DFT-r2SCAN predicts that Ba₂RhO₄ (space group I4/mmm, No. 139) has an ε_p of occupied O states of -2.86 eV.